Computed values

| compound | symmetry | case | theory | remark | result |
|---|---|---|---|---|---|
| orthorhombic Ni4PdPtFe2 | Pmmm | (001)-plane biaxial strain: -2% | DFT-PBEsol | - | a 3.539 angstrom; unit-cell parameter b 3.555 angstrom; c 7.410 angstrom; mass per unit volume 11.54 g/cc; ⟨d_NN⟩ 2.508 angstrom; smallest first-neighbour distance of iron 2.508 angstrom |
| cubic SrSbO3 | Pm-3m | - | DFT-r2SCAN | - | DOS near E_F (about ±0.2 eV) 0.131 states/eV per atom |
| CoPtPdRu | Pmmm | on the lattice of CoPtPdNi | LDA (VWN) | - | DOS near E_F (about ±0.2 eV) 1.639 states/eV per atom; mean Fermi velocity ⟨v_F⟩ 3.028 10⁵ m/s; electron spin polarization in an energy window around E_F -13.66 %; maximum site-projected spin moment 1.327 Bohr magnetons |
| SnMgO2 | P4mm | - | SCAN | - | average electron effective mass 0.50 m₀ |
| tetragonal Ni3Co4Fe7 | P4/mmm | uniaxial ε_[001] = +2%, ε_⊥ = 0 | DFT-PBE | - | magnetization M 2.00 μB/atom |
| tetragonal ordered Hf0.25Zr0.75O2 | I-42m | (001)-plane biaxial strain: -1.2% | SevenNet-0 (machine-learned potential) | - | strain energy E_s 5.288 meV per atom; average of the two in-plane principal stresses (tension taken as positive) -6.116 GPa |
| trigonal Ti2HfSr3O9 | P-3m1 | ε_biax = +3% in the (0001) plane, all other strains zero | DFT-HSE06 | - | theoretical minimum vertical band gap 3.746 eV |
| trigonal Ca2BaS3 | P-3m1 | - | RPBE | - | average electron effective mass 0.41 m₀ |
| cubic ordered Cs0.5Rb0.5AlCl3 | F-43m | - | DFT-r2SCAN | - | average electron effective mass 0.41 m₀ |
| Al2SeS | - | sheet | DFT (LDA) | without LO-TO splitting | top zone-centre optical mode 490 cm-1 |
| Ca2MgZn3O6 | R3 | -1% biaxial strain in the (0001) plane | HSE06@PBE | - | theoretical band gap 3.36 eV |
| orthorhombic GeSi2O6 | C222 | (010)-plane biaxial strain: +0.8% | DFT-PBEsol | - | strain energy E_s 0.940 meV per atom; average of the two in-plane principal stresses (tension taken as positive) 1.352 GPa |
| monoclinic CrBr2 (chromium dibromide) | C2/m | pressure: 6 GPa | r²SCAN+rVV10 | not the ground state | volume per atom 22.4 A^3/atom |
| orthorhombic ordered InP0.5As0.25Sb0.25 | Pmm2 | - | SevenNet-l3i5 (machine-learned potential) | - | VRH shear modulus G 23.41 GPa; VRH-averaged elastic modulus E 60.26 GPa; Hill-averaged Poisson ratio 0.287; hardness (Vickers, empirical estimate) 3.535 GPa; isotropic aggregate V_P 3.946 km/s; shear sound speed (polycrystalline) 2.157 km/s |
| tetragonal ZrNbSr2O6 | P4/mmm | - | LAK | - | DOS near E_F (about ±0.2 eV) 0.228 states/eV per atom |
| W2MoS6 | - | sheet, +0.5% biaxial strain in its plane | DFT-PBEsol | - | electron affinity χ 4.06 eV |
| MoRu2Al | Fm-3m | - | DFT-PBE | - | elastic stiffness c44 108.5 GPa; Hill-averaged Poisson ratio 0.348; isotropic aggregate V_P 6.131 km/s; shear sound speed (polycrystalline) 2.962 km/s; θ_D from elastic constants 408.5 K |
| WMo3S8 | Pmm2 | - | DFT (LDA) | - | hole effective mass (harmonic mean over directions) 0.702 m₀ |
| orthorhombic perovskite sodium zinc fluoride | - | (001)-plane biaxial strain: +3% | DFT-r2SCAN | - | strain energy E_s 7.458 meV per atom; average of the two in-plane principal stresses (tension taken as positive) 3.634 GPa |
| trigonal Mn2CaAs2 | P-3m1 | (0001)-plane biaxial strain: -1% | DFT-PBE | doubtful | DOS near E_F (about ±0.2 eV) 0.301 states/eV per atom |
| rhombohedral InBSbAs | R3m | - | DFT-r2SCAN | - | Fermi-level density of states 0.301 states/eV per atom |
| orthorhombic TiTaSi2 | Pmmm | - | revPBE | - | DOS near E_F (about ±0.2 eV) 0.550 states/eV per atom; mean Fermi velocity ⟨v_F⟩ 5.004 10⁵ m/s |
| ordered W0.5Mo0.5S2 | - | atomically thin sheet | DFT-PBE | - | electron affinity χ 4.15 eV |
| PbSnSe2 | R-3m | at 8 GPa | PET-OMat-S (machine-learned potential) | - | volume per atom 25.4 A^3/atom |
| InGa5N6 | Cm | - | revPBE | - | theoretical band gap 1.37 eV |
| monoclinic ordered Cd0.2Zn0.8S0.8Te0.1Se0.1 | Pm | uniaxial strain ∥ [100]: +1.5% | DFT-PBE | - | hole effective mass (harmonic mean over directions) 0.319 m₀ |
| orthorhombic ordered Ge0.4Sn0.6O2 | Cmmm | - | AM05 | - | theoretical minimum vertical band gap 0.654 eV |
| monoclinic ordered Sc0.875In0.125N | C2/m | (010)-plane biaxial strain: -0.5% | DFT-PBEsol | - | average electron effective mass 0.26 m₀ |
| rhombohedral GaIn2ScO6 | R3 | (0001)-plane biaxial strain: -3.6% | DFT (LDA) | - | theoretical band gap 2.56 eV |
| rhombohedral ordered Ca3P0.5As1.5 | R-3m | - | DFT-HSE06 | - | theoretical minimum vertical band gap 1.521 eV |
| trigonal AlTaTiC | P-3m1 | P-3m1-ordered, unlike-pair fraction 17% | DFT-PBE | - | DOS near E_F (about ±0.4 eV) 0.342 states/eV per atom |
| trigonal Al5BSb6 | P3m1 | - | DFT (LDA) | - | formation energy 0.04 eV atom⁻¹ |